elementary step CoCl2* + H* → CoCl* + HCl* on Co/Si-terminated CoSi(100) by r²SCAN+rVV10//rev-vdW-DF2 (remark: this method puts whole depositions too far uphill; the energy of spin polarization is rev-vdW-DF2's; the slab's lower magnetic state isn't used) -> reaction energy (each species adsorbed separately) 1.58 eV
uncovered (010) face of NiSi in the Pnma axis convention where b is the smallest lattice constant, etch step CCl4(g) → CCl2 (on 2 Ni) + 2 Cl (each on 1 Si), where the CCl2 is held only through its Cl, with no bond from its C to the surface (CCl4 breaking its C-Cl bond), 1.13 nm² supercell by r²SCAN+rVV10 (remark: not checked against measurements; a far lower form of the product probably exists; a structure isn't fully relaxed; the surface is metastable, as it has a lower form) -> reaction energy (from the separated reactants to the product) -2.41 eV